Calculated properties

Within LDA, a (1 0 0) slab of MnAu6Ag2 (C2/m, no. 12) (8.6 Å film) is found to have an electron work function of 4.95 eV.
Within r2SCAN, a (110) slab of Ta4Rh (about 10 Å thick ({310} on the underlying cubic axes), with Nb for the outermost Ta) is found to have an electron work function of 3.79 eV.
The (10-10) surface of GdCuCd (P-62m) (19.2 Å film) was studied in r2SCAN, where its electron work function equals 3.24 eV.
Within PBEsol, the (101) surface of Sc2Cu2Sn (P4/mbm) (7.8 Å film) is found to have an electron work function of 3.27 eV.
Within LDA, the (010) surface of Ba3MgGe2 (Ibam) (7.7 Å film) is found to have an electron work function of 2.17 eV.
The (110) surface of Rh2NiSn (Fm-3m) (6.5 Å film) was studied in HSE06 (remark: doubtful), where its electron work function equals 4.36 eV.
Within r2SCAN+SOC, a (10-10) slab of Nb3W2Mo4 (P-3m1, no. 164) (7.8 Å film) is found to have an electron work function of 3.98 eV.
Within r2SCAN+SOC, a (0 1 0) slab of W2Si (Fddd, no. 70) (6.3 Å film) is found to have an electron work function of 4.28 eV.
A sheet of ZrCl (P-3m1) (3 layers) was studied in rVV10, where its electron work function equals 4.68 eV.
A sheet of V2Te3 was studied in PBEsol, where its electron work function equals 4.62 eV.
A (10-10) slab of HfAu2Al (P63/mmc, no. 194) (7.6 Å film) was studied in PBEsol, where its electron work function equals 4.38 eV.
A (1 0 0) slab of TiNi2Cu (Pmmn, no. 59) (6.3 Å film) was studied in PBEsol, where its electron work function equals 4.67 eV.
Within mBEEF, a (110) slab of ordered Hf0.5Zr0.5Ag (about 7 Å thick) is found to have an electron work function of 4.19 eV.
The (110) surface of Ru2AgCu3 (Amm2) (4.4 Å film) was studied in LDA, where its electron work function equals 5.04 eV.
A (0 1 0) slab of Au3Sb2 (Pbam, no. 55) (8.4 Å film) was studied in MVS, where its electron work function equals 4.69 eV.
A (11-20) slab of PdNi5 (P-3m1, no. 164) (7.6 Å film) was studied in HSE06, where its electron work function equals 4.18 eV.